Computed values

With r2SCAN+rVV10, we obtain for the reaction Mo(CO)6 → MoC6O6(NH2)* (in which the surface's Si-N bond parts, with what it took from the surface in brackets) at a full inhibitor layer of hexafluoroacetylacetone (enol) (bound by Hhfac + NH2* → C5HO2F6* + NH3; 1.7 per nm²) on a-Si3N4 surface bearing 4.3 NH2 groups and 4.3 NH groups per nm² (1.16 nm² surface unit cell) (remark: one patch of a glass that a learned potential made; the slab has a lower form) a reacting O-Si distance at the transition state of 2.17 Å, a reacting C-N distance at the transition state of 1.49 Å and a reacting Si-N distance at the transition state of 1.98 Å.